First-principles data

HSE06 gives Ru_Ga in hexagonal gallium mononitride (charge 0, spin 1/2, about Cs symmetry, nucleus: Ga with 4 N at 1.93 to 1.96 Å, 6.39 Å from the atom with the most spin, mean of 2 alike) (remark: the isotropic part lacks core polarization) a smallest-magnitude principal value of the ⁶⁹Ga hyperfine tensor of 9.91 MHz, a middle principal value of A(⁶⁹Ga) by magnitude of 10.0 MHz and a principal value of A(⁶⁹Ga) with the greatest magnitude of 11.5 MHz.
LAK on r²SCAN geometries predicts that a Ga atom (bonded to 4 O; 3.98 Å from the defect) at an O vacancy (charge +2; the missing O was bonded to 1 In and 2 Ga; nearest metals Ga at 2.2 Å, Ga at 2.3 Å, In at 2.5 Å, Ga at 2.8 Å and Ga at 3.6 Å) in amorphous In-Ga oxide (In:Ga = 1:1) (remark: such values missed their lab check; a learned potential made the glass) has a gallium-71 quadrupolar coupling C_Q of 8.4 MHz.
ωB97M-V/SMD//B3LYP-D4 predicts that the fourth transition state in the aqueous cleavage of the Si-O bond of Si(OSiH3)F2-OSiH3 (a cluster model of SiO2) by F⁻ (6 further explicit waters, etchant at 1 mol/L, associative path; at this point: H transfer) has a Wiberg bond index (WBI) for the Si-O bond to the departing group of 0.43, an IAO net charge q(Si) of the central atom of 1.91 e and an IAO charge q(O) of the leaving atom of -0.90 e.
rev-vdW-DF2 gives Ir(cod)Cp adsorbed on Ir(111) precovered with 5.6 NH per nm² (1.61 nm² cell, cod: 1,5-cyclooctadiene) (remark: this method missed its lab check on clean surfaces; the layer has a lower arrangement that the search missed; the search may have missed a lower arrangement of the layer) a formation energy (against Ir(cod)Cp(g)) of -1.03 eV.
HSE06 ΔSCF on r²SCAN+rVV10 geometries predicts that a surface Al atom (bonded to 3 O, and to S of the adsorbate; 0.5 Å above the adsorbate-free surface's top heavy atom) beside intact adsorbed COS on clean (0001) face of Al2O3 in the alpha phase (coverage 0.73 per nm²) (remark: its lab check passed, but had no case like this; its calibration, in a metal, may not carry over) has an Al 2p3/2 binding energy (referenced to the vacuum level of the adsorbate-free surface, calibrated to one measured line) of 79.12 eV.
r²SCAN on r²SCAN+rVV10 geometries predicts that a Sn atom (bonded to 4 Cl) of intact adsorbed SnCl4 on pristine TiN (100) facet (coverage 0.86 per nm²) has a Bader charge on Sn in the ground state of 1.26 e, a QTAIM charge of Sn in the presence of the core hole, including the hole's charge of 1.21 e and an adsorbate's uptake of Bader electrons in response to core ionisation (overstates the charge transfer) of 0.87.
GGA-PBEsol predicts that wurtzite Al0.75Sc0.25N carrying Be on the cation sublattice at 8.33% site occupancy and O on the anion sublattice at 8.33% site occupancy (stress-free, one quasi-random Al32Sc12Be4N44O4 cell, uniform polarization reversal through the layered hexagonal structure) (remark: not checked against measurements) has a ferroelectric switching barrier of 83.5 meV per formula unit, a ΔE(reversed − initial), same dopant site occupancy of 0.8 meV per formula unit and a half the switched polarization along c of 112.7 μC/cm².
rev-vdW-DF2 gives the reaction Cu(Me-amd)* → Cu* + Me-amd* on Al-terminated θ-CuAl2(001) precovered with 15.7 Al per nm² (1.46 nm² cell, Me-amd: N,N'-dimethylacetamidinate) (remark: this method missed its lab check on clean surfaces' barriers) a transition-state energy relative to the gas-phase reactant of -4.38 eV.
harmonic transition-state theory on rev-vdW-DF2 gives the reaction Mo(CH2CHCH2)Cp(CO)2* + O* → MoCp(CO)2* + CH2CH(CH2)O* on Mo(321) (remark: this method missed its lab check on barriers; an adsorbate's ring lies on the surface, and has nearly left its metal; the path may rise further; the barrier may be far too high, as the path may not begin at the reactant's lowest pose; only an estimate, as no saddle converged) a log10 of the site-normalized forward rate constant in s⁻¹ at unit coverages, 200 °C of -6.3, a log10 of the site-normalized forward rate constant in s⁻¹ at unit coverages, 300 °C of -2.8 and a log10 of the site-normalized forward rate constant in s⁻¹ at unit coverages, 400 °C of -0.4.
r²SCAN on r²SCAN+rVV10 geometries gives a C atom (in CH3; bonded to 3 H, and to Zn of the surface) of reacted AlMe3 (split into C2H6Al (on O) and CH3 (on Zn)) on hydroxyl-terminated wurtzite ZnO(0001) with bridging OH at a surface density of 5.6 nm⁻² (coverage 0.92 per nm²) (remark: the slab has an unscreened polarization field; other products may be lower) a Bader charge on C in the ground state of -0.38 e, a QTAIM charge of C in the presence of the core hole, including the hole's charge of -1.18 e and an adsorbate's uptake of Bader electrons in response to core ionisation (overstates the charge transfer) of 0.35.
transition-state theory on ωB97M-V//r²SCAN+rVV10 with a CCSD(T) cluster correction gives the etch step (*NH)(*O)2SiF + H2O(g) → (*O)2SiF(OH)···*NH2 (H2O adding across the Si-N back bond; NH in place of one of the site's O neighbours) on hydroxylated α-cristobalite SiO2(101) with 4.9 single silanols per nm² (1.63 nm² cell) (remark: r2SCAN+rVV10 missed its lab check on barriers) a log10(rate/s⁻¹) per free site, from the gas at 1 Torr and 25 °C of -16.3, a log10(rate/s⁻¹) per free site, from the gas at 1 Torr and 250 °C of -8.6, a log10(rate/s⁻¹) per free site, from the gas at 1 Torr and 600 °C of -4.4, a lg(k/s⁻¹) at 25 °C, reactant already adsorbed of -15.2, a lg(k/s⁻¹) at 250 °C, reactant already adsorbed of -3.6 and a lg(k/s⁻¹) at 600 °C, reactant already adsorbed of 2.5.
harmonic transition-state theory on RPBE//rev-vdW-DF2 predicts that the reaction CH2CCH* → CH2C* + CH* on Al/Ru-terminated RuAl(110) has a log10 of the forward rate constant in s⁻¹ at 200 °C of 3.0, a log10 of the forward rate constant in s⁻¹ at 300 °C of 4.7, a log10 of the forward rate constant in s⁻¹ at 400 °C of 6.0 and a log10(k_rev/s⁻¹) at 300 °C, per site at unit coverages of -0.2.